2H-AlN, Li_Al defect
functional: r²SCAN
remark: this charge state isn't settled
shortest Li–N bond length, q = 0: 1.93 Å
displacement of Li from the lattice site in charge state 0: 0.10 Å